DFT (r2SCAN) predicts that Ti4Ni3Pd9 (P63/mmc, no. 194) has a mass density of 9.83 g/cm^3, a decomposition energy (negative if stable) of 40 meV/atom, a cohesion energy of 4.92 eV per atom and a density of states at the Fermi level of 0.32 per eV per atom. DFT (r2SCAN) gives NiCu2Al3 (R-3m, no. 166) a mass density of 5.66 g/cm^3, a decomposition energy (negative if stable) of 25 meV/atom, a cohesion energy of 4.26 eV per atom and a density of states at the Fermi level of 0.21 per eV per atom. DFT (r2SCAN) gives ordered Li4Mg1.5Zn1.5S5 (Pmm2, no. 25) a mass density of 2.46 g/cm^3, a decomposition energy (negative if stable) of 27 meV/atom and a cohesion energy of 3.55 eV per atom. DFT (r2SCAN) predicts that ZrNi8Zn5Ga2Al2 (Amm2, no. 38) has a mass density of 7.93 g/cm^3, a decomposition energy (negative if stable) of 45 meV/atom, a cohesion energy of 3.90 eV per atom and a density of states at the Fermi level of 0.50 per eV per atom. r2SCAN+rVV10 predicts that SnIr2Te2S (P21/c) has a mass density of 10.47 g/cm^3, a decomposition energy (negative if stable) of 0 meV/atom and a cohesion energy of 4.85 eV per atom. r2SCAN+rVV10 gives AgMg2InS4 (I-42m, no. 121) a mass density of 3.55 g/cm^3, a decomposition energy (negative if stable) of 30 meV/atom and a cohesion energy of 3.82 eV per atom. DFT (r2SCAN) gives AgZn2AlO4 (Pmn21, no. 31) a mass density of 5.61 g/cm^3, a decomposition energy (negative if stable) of 72 meV/atom and a cohesion energy of 4.43 eV per atom. DFT (r2SCAN) predicts that ordered Mg0.5Cd0.5SiP2 (I-4, no. 82) has a mass density of 3.13 g/cm^3, a decomposition energy (negative if stable) of -2 meV/atom and a cohesion energy of 3.62 eV per atom.